DFT results

Within BLYP, CaRuSn [No. 129] is found to have a DOS within ~0.2 eV of EF of 0.356 states/eV per atom. CsAu2As [No. 63] was studied in TPSS, where its formation energy per atom equals -0.26 eV per atom.